When PdPtGe (Pm) is calculated with PET-OMAD-S (machine-learned potential), the enthalpy of formation is -0.49 eV atom⁻¹.

We ran PET-OMAD-S (machine-learned potential) on TiSiC2 (P3m1, #156) and found that its enthalpy of formation is -0.11 eV atom⁻¹.

We ran DFT-PBE on InBiSb2 (P-4m2, #115) (remark: doubtful: it includes the strain energy of another functional's geometry) and found that its enthalpy of formation is 0.12 eV atom⁻¹.

We ran DFT (LDA) on RhP4 (Immm, #71) (remark: doubtful: it includes the strain energy of another functional's geometry) and found that its enthalpy of formation is -0.02 eV atom⁻¹.

We ran DFT (LDA) on B20 nickel monosilicide (P213, #198) (remark: doubtful: it includes the strain energy of another functional's geometry) and found that its enthalpy of formation is -0.47 eV atom⁻¹. Experimentally, NiSi (Pnma) has a formation enthalpy of -20.6 kcal/mol (298 K).

When B1 caesium bromide is calculated with DFT-PBE, the enthalpy of formation is -1.89 eV atom⁻¹. In experiments on CsBr (Pm-3m), the formation enthalpy is -405.8 kJ/mol (298 K).

We ran optB88-vdW on WSeTe (P-3m1, #164) (remark: doubtful: it includes the strain energy of another functional's geometry) and found that its enthalpy of formation is -0.18 eV atom⁻¹.

When Mg3CdZn2Se6 (P3m1, #156) is calculated with DFT-PBE (remark: doubtful: it includes the strain energy of another functional's geometry), the enthalpy of formation is -0.95 eV atom⁻¹.

When YTaSe4 (P-4m2, #115) is calculated with DFT-PBEsol, the enthalpy of formation is -0.88 eV atom⁻¹.

We ran PET-OMAD-S (machine-learned potential) on Al2PAs (Ima2, #46) and found that its enthalpy of formation is -0.49 eV atom⁻¹.

We ran MACE-MPA-0 (machine-learned potential) on La3ScO6 (Cm, #8) and found that its enthalpy of formation is -3.58 eV atom⁻¹.

When Y2ScAlN4 (P2/m, #10) is calculated with DFT-PBEsol, the enthalpy of formation is -1.63 eV atom⁻¹.

When Cu6InSn (P4/mmm, #123) is calculated with DFT-PBEsol, the enthalpy of formation is 0.05 eV atom⁻¹.

When ZrSnTe4 (P2/m, #10) is calculated with PBE+D3(BJ), the enthalpy of formation is -0.46 eV atom⁻¹.

We ran DFT-PBE on SnSi2O6 (C222, #21) (remark: doubtful: it includes the strain energy of another functional's geometry) and found that its enthalpy of formation is -2.26 eV atom⁻¹.

We ran DFT-PBEsol on Fe15Co (Pm-3m, #221) and found that its enthalpy of formation is 0.00 eV atom⁻¹.